Crystal & Symmetry & System & Theory & Result \\
\hline
Co2Ag2Al3 & Cm & -1% uniaxial strain along [001] & PBE & distance from Ag to its farthest first-shell neighbor 3.373 Å; average lateral strain 0.301 % \\
AuAg12In3 & Pmmm & -0.8% uniaxial strain along [010] & r2SCAN & distance from Ag to its farthest first-shell neighbor 2.975 Å; average lateral strain 0.283 % \\
triclinic silver tin fluoride AgSnF6 & P-1, triclinic & biaxial ε∥ = -3%, (001) plane & LDA & distance from Ag to its farthest first-shell neighbor 2.075 Å; relative change in the (001) interplanar spacing 3.160 % \\
AgCuCd & Imma & +0.75% uniaxial strain along [001] & PBEsol & distance from Ag to its farthest first-shell neighbor 3.083 Å; average lateral strain -0.308 % \\
orthorhombic intermetallic La2Ag3Cu3Al4 & Amm2, orthorhombic & -1.6% strain applied along the [010] axis & r2SCAN & distance from Ag to its farthest first-shell neighbor 3.314 Å; average lateral strain 0.485 % \\
monoclinic intermetallic Ag3Au2InSn2 & Pm, monoclinic & -0.8% strain applied along the [001] axis & r2SCAN & distance from Ag to its farthest first-shell neighbor 3.281 Å; average lateral strain 0.318 % \\
AuAg2Bi2 & Cmce & -1.2% biaxial strain in the (100) plane & r2SCAN & distance from Ag to its farthest first-shell neighbor 3.039 Å; relative change in the (100) interplanar spacing 1.275 % \\
orthorhombic intermetallic Zr3Ag3Hg2 & Pmm2, orthorhombic & pressure: 2 GPa & PBEsol & distance from Ag to its farthest first-shell neighbor 3.081 Å; volume change -1.803 % \\
dyscrasite (Ag3Sb) & Pmm2, orthorhombic & biaxial ε∥ = +2%, (100) plane & r2SCAN & distance from Ag to its farthest first-shell neighbor 3.256 Å; relative change in the (100) interplanar spacing -2.132 % \\
monoclinic potassium scandium silver oxide KSc2AgO4 & C2/m, monoclinic & -3% strain applied along the [100] axis & PBEsol & distance from Ag to its farthest first-shell neighbor 2.425 Å; average lateral strain 0.904 % \\
orthorhombic intermetallic CaAg & Cmcm, orthorhombic & biaxial ε∥ = -0.5%, (001) plane & r2SCAN & distance from Ag to its farthest first-shell neighbor 3.208 Å; relative change in the (001) interplanar spacing 0.460 % \\
AgCuAl2 & Pmm2 & +4.5% uniaxial strain along [001] & r2SCAN & distance from Ag to its farthest first-shell neighbor 2.960 Å; average lateral strain -1.397 % \\
orthorhombic intermetallic MgAgCu & Imma, orthorhombic & -1% strain applied along the [010] axis & PBEsol & distance from Ag to its farthest first-shell neighbor 3.077 Å; average lateral strain 0.371 % \\
monoclinic intermetallic Ag3In3Bi2 & Pm, monoclinic & biaxial ε∥ = -2%, (001) plane & r2SCAN & distance from Ag to its farthest first-shell neighbor 3.610 Å; relative change in the (001) interplanar spacing 3.514 % \\
Pt5AgCu3Al3 & P2/m & -1% biaxial strain in the (100) plane & PBEsol & distance from Ag to its farthest first-shell neighbor 2.806 Å; relative change in the (100) interplanar spacing 0.949 % \\
AgAlTe2 & Amm2 & at 1 GPa & PBE+D3(BJ) & distance from Ag to its farthest first-shell neighbor 2.923 Å; volume change -2.744 % \\
Ag4Bi & Ccce & at 0.5 GPa & r2SCAN & distance from Ag to its farthest first-shell neighbor 2.955 Å; volume change -0.645 % \\
orthorhombic intermetallic Ag5CuGaSn & Pmm2, orthorhombic & pressure: 2.5 GPa & PBE & distance from Ag to its farthest first-shell neighbor 3.110 Å; volume change -2.689 % \\
orthorhombic AgInAsCl & I2_12_12_1, orthorhombic & biaxial ε∥ = -1%, (001) plane & PBE & distance from Ag to its farthest first-shell neighbor 2.536 Å; relative change in the (001) interplanar spacing 0.967 % \\
orthorhombic lithium silver sulfide LiAgS2 & Pnnm, orthorhombic & +1.5% strain applied along the [001] axis & PBEsol & distance from Ag to its farthest first-shell neighbor 2.395 Å; average lateral strain -0.633 % \\
orthorhombic AgInSTe & I2_12_12_1, orthorhombic & - & PBEsol & distance from Ag to its farthest first-shell neighbor 2.761 Å \\
orthorhombic intermetallic AuAg3 & Cmmm, orthorhombic & -1.5% strain applied along the [001] axis & PBE & distance from Ag to its farthest first-shell neighbor 2.942 Å; average lateral strain 0.501 % \\
YAgSTe & Pmm2 & -1% biaxial strain in the (001) plane & r2SCAN & distance from Ag to its farthest first-shell neighbor 2.881 Å; relative change in the (001) interplanar spacing 1.008 % \\
orthorhombic silver indium tin antimonide Ag3In3SnSb & Pmm2, orthorhombic & +2.4% strain applied along the [010] axis & PBEsol & distance from Ag to its farthest first-shell neighbor 3.191 Å; average lateral strain -0.823 % \\
epsilon-Ag3Sn & Pmmn & - & PBE & distance from Ag to its farthest first-shell neighbor 3.071 Å \\
monoclinic intermetallic Pd2HgAg & C2/m, monoclinic & biaxial ε∥ = -1%, (010) plane & PBE & distance from Ag to its farthest first-shell neighbor 3.027 Å; relative change in the (010) interplanar spacing 1.369 % \\
orthorhombic intermetallic AgAu2 & Cmcm, orthorhombic & biaxial ε∥ = +0.5%, (001) plane & PBE & distance from Ag to its farthest first-shell neighbor 2.942 Å; relative change in the (001) interplanar spacing -0.743 % \\